Computed values

compound; symmetry; case; theory; remark; result
RbCs2Cu3P2; R-3m; -; PBEsol; -; B0 24 GPa
monoclinic Mg2Cd4S4TeSe; Cm, No. 8; -; LAK; doubtful: it includes the strain energy of another functional's geometry; formation energy -1.04 eV atom⁻¹
orthorhombic Mo-W-Ir-Pt compound MoWIrPt5; Amm2, No. 38; (1+1) SL; r2SCAN; -; theoretical bandgap energy 0.00 eV
hexagonal KBaSb (potassium barium antimonide); P63/mmc, No. 194; -; LMBJ; -; theoretical bandgap energy 0.88 eV